Calculated properties

| compound | space group | system | theory | volume [Å³ per atom] |
|---|---|---|---|---|
| Cu$_2$TiSe$_3$ | C2/m | - | PET-OMat-S (machine-learned potential) | 19.8 |
| CdInGaSe$_2$Te$_2$ | C2 | uniaxially strained by +1.2% along [001] | r2SCAN+SOC | 31.6 |
| SnSi$_2$ | I4$_1$/amd | - | GFN1-xTB (tight binding) | 25.0 |
| Zr$_2$Ta$_2$Rh | I4/mmm | - | r2SCAN+D3(BJ)-ATM | 18.5 |
| Ti$_5$Cu$_3$ | P4/mmm | - | MACE-MPA-0 (machine-learned potential) | 15.2 |
| MgHgSe$_2$ | R-3m | - | MACE-MPA-0 (machine-learned potential) | 29.1 |
| CaGeTe2 | R-3m | at 4 GPa | LDA | 26.0 |
| Hf$_2$ZrN$_2$ | R3m | - | PET-MAD-S 1.6 (machine-learned potential) | 14.1 |
| Ni$_2$PdSn | P6$_3$/mmc | - | PBEsol | 14.2 |
| Ag3NO3Se | R3c | - | AM05 | 15.2 |
| Ca$_6$GeO$_8$ | Fm-3m | - | PET-OMat-S+D3(BJ) (machine-learned potential) | 13.9 |
| MgTaCu$_2$ | P4/mmm | - | LDA | 14.0 |